Computed values

NiTa<sub>2</sub>H<sub>3</sub> in Cc, element: Ta; r2SCAN, with a core hole; average Ta 4f7/2 core-electron binding energy (CEBE) in the core-hole approach: 22.99 eV; largest Ta 4f7/2 core-level shift between any two sites: 0.08 eV